First-principles data

InAs/AlSb interface on a (001) InP<sub>0.625</sub>Sb<sub>0.375</sub> substrate by HSE06 with spin–orbit coupling => conduction band offset ΔE<sub>c</sub> (positive if lower in InAs) 1.41 eV, valence band offset ΔE<sub>v</sub> (positive if lower in AlSb) -0.166 eV, calculated energy gap of InAs 0.238 eV, calculated energy gap of AlSb 1.48 eV [experimental value: the interface of AlSb with InAs: conduction band offset = 1.35 eV (in size), valence band offset = 0.13 eV (in size)]
Zr<sub>3</sub>GeO<sub>8</sub> in I-42m, No. 121 by DFT (r2SCAN) => energy liberated by reaction with solid Al 4.10 eV per Al atom, weight gain in the first step of aluminum uptake 7.6 %
InP(110)/ferroelectric orthorhombic ZrO<sub>2</sub>(110) junction by r²SCAN+rVV10 with HSE06 band edges => valence band offset ΔE<sub>v</sub> (positive if lower in ZrO<sub>2</sub>) 2.54 eV, conduction band offset ΔE<sub>c</sub> (positive if lower in ZrO<sub>2</sub>) -1.58 eV
film of PtSi(101) on HfSiO<sub>4</sub>(101) by r²SCAN+rVV10 with HSE06 band edges (remark: this method failed a lab check: a barrier's change between two metals on one substrate) => φ<sub>Bn</sub> 4.33 eV, φ<sub>Bp</sub> 2.96 eV
Au(111) deposited on CaAl<sub>4</sub>O<sub>7</sub>(100), coincidence cell 2 by r²SCAN+rVV10 => minimum interfacial distance 2.35 angstrom, interface dipole 0.927 eV
ε-GaSe(0001)/La<sub>3</sub>TaO<sub>7</sub>(110) junction by r²SCAN+rVV10 with HSE06 band edges => valence band offset ΔE<sub>v</sub> (positive if lower in La<sub>3</sub>TaO<sub>7</sub>) 0.386 eV, conduction band offset ΔE<sub>c</sub> (positive if lower in La<sub>3</sub>TaO<sub>7</sub>) -2.76 eV
Cu<sub>3</sub>Au(111)/KCl(001) (rock salt structure) by r²SCAN+rVV10 with HSE06 band edges => φ<sub>Bn</sub> 3.09 eV
P6/mmm NbAu2(10-10) on P4/ncc Sr3SiO5(110), fit 2 by r²SCAN+rVV10 => minimum interfacial distance 1.89 angstrom, interface dipole 2.52 eV
K<sub>2</sub>Te(111) deposited on CuGaSe<sub>2</sub>(103), coincidence cell 2 by r²SCAN+rVV10 => work of separation (WoS) 0.462 J/m2, minimum interfacial distance 2.48 angstrom, interface dipole -1.71 eV
I4/mcm KInTe2(110) on P63/mmc SrIn2P2(0001) by r²SCAN+rVV10 => work of separation (WoS) 0.530 J/m2, minimum interfacial distance 3.05 angstrom, interface dipole -2.19 eV
VSi in P2<sub>1</sub>3, No. 198 by DFT (r2SCAN) => formation energy -0.45 eV per atom
F-43m BeTe(110) on Fm-3m MgO(100) by r²SCAN+rVV10 => work of separation (WoS) 0.256 J/m2, minimum interfacial distance 3.21 angstrom, interface dipole -0.0761 eV
Ga<sub>3</sub>PO<sub>7</sub>(11-20) deposited on SiC<sub>2</sub>N<sub>4</sub>(100) by r²SCAN+rVV10 => minimum interfacial distance 1.61 angstrom
AlB2-type YSi<sub>2</sub>(10-10) deposited on Cu(111), coincidence cell 2 by r²SCAN+rVV10 => work of separation (WoS) 2.59 J/m2, minimum interfacial distance 2.19 angstrom, contact potential difference V<sub>CPD</sub> -0.280 eV
P-3m1 MgCl2(0001) on R-3m KTbS2(10-14) by r²SCAN+rVV10 with HSE06 band edges (remark: 4f levels left out) => valence band offset ΔE<sub>v</sub> (positive if lower in KTbS<sub>2</sub>) -3.80 eV, conduction band offset ΔE<sub>c</sub> (positive if lower in KTbS<sub>2</sub>) 0.0626 eV
GeSe(100)/Si<sub>2</sub>N<sub>2</sub>O(110) junction by r²SCAN+rVV10 with HSE06 band edges => valence band offset ΔE<sub>v</sub> (positive if lower in Si<sub>2</sub>N<sub>2</sub>O) 2.24 eV, conduction band offset ΔE<sub>c</sub> (positive if lower in Si<sub>2</sub>N<sub>2</sub>O) -3.08 eV
cubic CdSe(110)/Zn<sub>2</sub>SnO<sub>4</sub>(010) [spinel (110)] junction by r²SCAN+rVV10 with HSE06 band edges => valence band offset ΔE<sub>v</sub> (positive if lower in Zn<sub>2</sub>SnO<sub>4</sub>) 1.18 eV, conduction band offset ΔE<sub>c</sub> (positive if lower in Zn<sub>2</sub>SnO<sub>4</sub>) -0.242 eV
Si0.8125Ge0.1875/Si0.0625Ge0.9375 on Si0.5Ge0.5(001) by HSE06 with spin–orbit coupling => conduction band offset ΔE<sub>c</sub> (positive if lower in Si<sub>0.8125</sub>Ge<sub>0.1875</sub>) 0.526 eV, valence band offset ΔE<sub>v</sub> (positive if lower in Si<sub>0.0625</sub>Ge<sub>0.9375</sub>) -0.629 eV, calculated energy gap of Si<sub>0.8125</sub>Ge<sub>0.1875</sub> 0.846 eV, calculated energy gap of Si<sub>0.0625</sub>Ge<sub>0.9375</sub> 0.743 eV
Rb<sub>2</sub>P<sub>3</sub>(001)/TaON(11-1) junction by r²SCAN+rVV10 with HSE06 band edges => valence band offset ΔE<sub>v</sub> (positive if lower in TaON) 2.93 eV, conduction band offset ΔE<sub>c</sub> (positive if lower in TaON) 1.20 eV
Fm-3m Ag(100) on I-42d ZnSnSb2(100) by r²SCAN+rVV10 with HSE06 band edges (remark: this method failed a lab check: a barrier's change between two metals on one substrate) => φ<sub>Bn</sub> 0.385 eV, φ<sub>Bp</sub> -0.0229 eV
LaSe(100) deposited on BaO<sub>2</sub>(001) by r²SCAN+rVV10 => minimum interfacial distance 2.19 angstrom, interface dipole 0.462 eV
CoF<sub>2</sub>(100) deposited on ZnSb<sub>2</sub>O<sub>6</sub>(100) by r²SCAN+rVV10 => work of separation (WoS) 2.27 J/m2, minimum interfacial distance 1.93 angstrom, interface dipole -0.149 eV
Lu<sub>3</sub>Pd<sub>2</sub>In<sub>3</sub> in P-62m, No. 189 by DFT (r2SCAN) => B<sub>0</sub> 86 GPa
BaTiO<sub>3</sub>/Ba<sub>0.5</sub>Pb<sub>0.5</sub>TiO<sub>3</sub> interface on a (001) SrTiO<sub>3</sub> substrate by a dielectric-dependent hybrid with spin–orbit coupling => valence band offset ΔE<sub>v</sub> (positive if lower in Ba<sub>0.5</sub>Pb<sub>0.5</sub>TiO<sub>3</sub>) -0.784 eV, calculated energy gap of BaTiO<sub>3</sub> 3.20 eV, calculated energy gap of Ba<sub>0.5</sub>Pb<sub>0.5</sub>TiO<sub>3</sub> 2.46 eV